Computed values

silver iodate in Pnma, no. 62 was studied in DFT-r2SCAN, where its total magnetic moment per atom equals 0.00 Bohr magnetons per atom.

Within DFT-r2SCAN, pre-perovskite lead titanate is found to have an E<sub>form</sub> of -2.54 eV per atom. As measured, PbTiO3 (distorted CaTiO3 type, P4mm) has a formation enthalpy of -286.5 kcal/mol (298 K).

Zr4Al2C5 in P-3m1 was studied in DFT-r2SCAN, where its total magnetic moment per atom equals 0.00 Bohr magnetons per atom.

Within r2SCAN+rVV10, dysprosium borate in Ama2, no. 40 is found to have a rigidity modulus of 43 GPa and a tensile modulus of 115 GPa.